Calculated properties

[DFT (r2SCAN)] ZrPd4Al3 [R-3m, no. 166]: enthalpy of formation = -0.8 eV per atom
[r2SCAN+U] CoAl2TeO8 [Cmmm, no. 65]: stiffness coefficient c11 = 617 GPa, stiffness coefficient c12 = 36.1 GPa, stiffness coefficient c13 = 111 GPa, stiffness coefficient c22 = 353 GPa, stiffness coefficient c23 = 155 GPa, stiffness coefficient c33 = 525 GPa
[DFT (r2SCAN)] CaPt2Zn3 [P6/mmm, no. 191]: N_3d(EF) of Ca in states/(eV·Ca atom) = 0.40, N_5d(EF) of Pt in states/(eV·Pt atom) = 0.17, N_3d(EF) of Zn in states/(eV·Zn atom) = 0.010
[DFT (r2SCAN)] LiSrScS3 [P21/m, no. 11]: magnitude of the Sr quadrupole coupling constant = 16.2 MHz, highest nuclear quadrupole resonance frequency of strontium = 2.55 MHz, electric field gradient Vzz at Sc = -1.44 ×10²¹ V/m², asymmetry parameter of the electric field gradient at Sc = 0.59, magnitude of the Sc quadrupole coupling constant = 7.68 MHz, highest nuclear quadrupole resonance frequency of scandium = 1.59 MHz
[DFT (r2SCAN)] Li2CaLuF8 [I-4]: minimum Li–F interatomic distance = 1.87 Å, minimum Lu–F interatomic distance = 2.19 Å, minimum Ca–F interatomic distance = 2.32 Å
[DFT (r2SCAN)] RbPuO3Cl [P21/m, no. 11]: minimum Pu–O interatomic distance = 1.77 Å, minimum Rb–O interatomic distance = 2.84 Å, minimum Cl–O interatomic distance = 2.94 Å
[r2SCAN+rVV10] Ba4Se3Br [I4/mmm, no. 139]: V/N = 36 A^3/atom
[DFT (r2SCAN)] K3GdSb2O6 [P-3m1, no. 164]: local magnetic moment on Gd = 6.85 μ_B
[DFT (r2SCAN)] CaSiF6 [R-3]: ∂Eg/∂p = 268 meV/GPa, calculated dE_g/d ln V = -2.35 eV, calculated slope of the minimum direct gap vs. ln(V/V0) = -3.91 eV, hydrostatic bulk modulus = 8.8 GPa
[DFT (r2SCAN)] K2TlPaF8 [I-4m2, no. 119]: valence-band hole effective mass within the ab plane = 2.7 m_0
[DFT (r2SCAN)] SrNiSnAs [Cmcm, no. 63]: σ_abs/V for a small spherical nanoparticle in water at λ = 400–700 nm = 20 μm²/μm³, σ_abs/V for a small spherical nanoparticle in water at λ = 700–1350 nm = 8.0 μm²/μm³
[r2SCAN+rVV10] SrCaCdBiAs [Cmc21, no. 36]: enthalpy of formation = -1.0 eV per atom